According to DFT (LDA), a Ga2Mo2Ti(100) slab (#127) (13.3 Å film) has a vacuum work function of 4.57 eV.